Calculated properties

## titanium monoaluminide [P-6m2, hexagonal], biaxial ε∥ = +2%, (0001) plane
DFT-PBE results
remark: without LO-TO splitting
highest zone-center phonon frequency: 339 cm-1

## BeZn3S3Se [P3m1, trigonal]
DFT-PBEsol results
remark: without LO-TO splitting
highest zone-center phonon frequency: 532 cm-1

## MgAl2 [Fd-3m, cubic], biaxial ε∥ = -0.75%, (001) plane
DFT-PBE results
remark: without LO-TO splitting
highest zone-center phonon frequency: 440 cm-1

## Pb2Bi [P6/mmm, hexagonal]
PET-OMAD-S (machine-learned potential) results
remark: without LO-TO splitting
highest zone-center phonon frequency: 80 cm-1